MoW$_4$V$_4$ [I4/mmm] by r2SCAN => density of states at the Fermi energy 0.76 per eV per atom
Ga$_3$ZrY [Cmcm] by r2SCAN => 4d-projected local density of states at the Fermi level per eV per yttrium atom 0.64, 4d-projected local density of states at the Fermi level per eV per zirconium atom 0.82, 4s-projected local density of states at the Fermi level per eV per gallium atom 0.009, 4p-projected local density of states at the Fermi level per eV per gallium atom 0.13
Zn$_3$Rh$_4$Mn [Pmmm] by r2SCAN => unscreened intraband plasma energy 4.93 eV, lowest bare plasma energy over all polarisations 4.06 eV, lowest plasmon frequency 18.76 eV, LSPR quality factor −ε′/ε″ (λ = 633 nm) 0.10, solar absorptivity of the opaque material 37 %, T$_{vis}$ of a 10 nm film 26 %
Zr$_3$Mn$_2$Se$_8$ [C2/m] by HSE06 => computed minimum direct band gap 1.25 eV
AlCu$_2$Y [P6$_3$/mmc] by r2SCAN => main component V$_{zz}$ of the EFG tensor at Y -2.05 ×10²¹ V/m², asymmetry parameter η of the Y EFG tensor 0.00, main component V$_{zz}$ of the EFG tensor at Cu 2.28 ×10²¹ V/m², asymmetry parameter η of the Cu EFG tensor 0.00, magnitude of the Cu quadrupole coupling constant 12.1 MHz, max. NQR freq. (Cu) 6.06 MHz
MnMoWTa [F$\bar{4}$3m] by r2SCAN => n(Mn 3d) per atom summed over filled states 5.9, Mn 3d-band center vs. E$_F$ (occupied states) -1.99 eV
NpAc$_2$Tl$_3$Se$_6$ [C2/m] by r²SCAN+rVV10 => closest Np–Se contact distance 2.96 angstrom, closest Ac–Se contact distance 3.10 angstrom, closest Tl–Se contact distance 3.30 angstrom
NiGe2P3 [Imm2] by r2SCAN => magnitude of the Ge quadrupole coupling constant 12.9 MHz, max. NQR freq. (Ge) 2.15 MHz
VS2 [R3m] by r²SCAN+rVV10 => main component V$_{zz}$ of the EFG tensor at V -5.95 ×10²¹ V/m², asymmetry parameter η of the V EFG tensor 0.00, magnitude of the V quadrupole coupling constant 7.49 MHz, max. NQR freq. (V) 1.60 MHz
FeMn$_5$Nb$_6$ [Immm] by r2SCAN (remark: metallic, and in good metals electrons carry most of the heat) => bulk modulus divided by modulus of rigidity 2.34, compressional wave velocity 6.38 km/s, speed of sound (transverse waves) 3.33 km/s, average elastic wave velocity v$_m$ 3.72 km/s, Θ$_D$ 457 K, minimal lattice thermal conductivity (k$_{min}$) 1.2 W/mK
ThRhH6 [R-3m] by r2SCAN => n(Th 6d) per atom summed over filled states 2.3, Th 6d-band center vs. E$_F$ (occupied states) -5.41 eV, n(Th 5f) per atom summed over filled states 0.6, Th 5f-band center vs. E$_F$ (occupied states) -3.36 eV, n(Rh 4d) per atom summed over filled states 8.2, Rh 4d-band center vs. E$_F$ (occupied states) -4.64 eV
YMgCo2Ge2 [P-3m1] by r2SCAN => interband ε$_2$ at 0.5 eV 54, interband ε$_2$ at 0.75 eV 22, interband ε$_2$ at 1 eV 19, interband ε$_2$ at 1.25 eV 20, interband ε$_2$ at 1.5 eV 16, interband ε$_2$ at 2 eV 12
IrLiNa$_2$H$_6$ [P$\bar{3}$m1] by HSE06 => computed minimum direct band gap 4.63 eV, bandgap calculated with spin–orbit coupling (SOC) 4.27 eV, computed direct band gap with SOC 4.37 eV
SnV$_8$Hf$_3$ [P3m1] by r2SCAN => volume 16.4 Å3/atom
Li3LaY2Se6 [C2/m] by r2SCAN => computed minimum direct band gap 2.52 eV
C$_4$H$_8$Cl$_2$O$_2$Sn [P2$_1$/c] by r²SCAN+rVV10 => closest H–C contact distance 1.09 angstrom, closest C–O contact distance 1.25 angstrom, closest C–Cl contact distance 1.77 angstrom, closest Sn–C contact distance 2.11 angstrom, closest Sn–Cl contact distance 2.39 angstrom
In$_3$Ta$_2$Ti$_4$C$_3$ [C2/c] by r2SCAN => closest Ti–C contact distance 2.12 angstrom, closest Ta–C contact distance 2.13 angstrom, closest Ti–In contact distance 3.00 angstrom
HfTaAl6 [P4/mmm] by r2SCAN => interband ε$_2$ at 0.5 eV 37, interband ε$_2$ at 0.75 eV 24, interband ε$_2$ at 1 eV 19, interband ε$_2$ at 1.25 eV 17, interband ε$_2$ at 1.5 eV 21, interband ε$_2$ at 2 eV 25
Ga$_4$Ir$_3$RhY$_2$ [P$\bar{4}$m2] by r2SCAN => absorption cross section per unit volume of a small sphere in water from 400 to 700 nm 15 μm²/μm³, absorption cross section per unit volume of a small sphere in water from 700 to 1350 nm 5.1 μm²/μm³
LaY7Sc2 [Immm] by r2SCAN => net spin moment 0.00 μB per atom
OsSr$_2$NaO$_6$ [P2$_1$/c] by r2SCAN => DOS(E$_F$) (with SOC) 0.19 per eV per atom
RhCoW$_2$ [I4/mmm] by r2SCAN => volume 13.9 Å3/atom
CrCoLi$_4$O$_6$ [C2] by r²SCAN+U => volume 8.2 Å3/atom
Ce2U3O10 [P-1] by r²SCAN+U => local magnetic moment on Ce 0.55 μB